Simulation summary

compound, symmetry, functional, remark, ΔE_f [eV per atom]
Mo3S2Te4, "P3m1, No. 156", TM, doubtful: it includes the strain energy of another functional's geometry, -0.3
ordered Mg0.25Cd0.5Zn0.25Se, "P1, No. 1", SCAN, doubtful: it includes the strain energy of another functional's geometry, -0.9
In4P2BiSb, "Pmm2, No. 25", PBEsol+D3(BJ), -, 0.0
HfZrTiVS8, P2/m, r2SCAN+rVV10, -, -1.6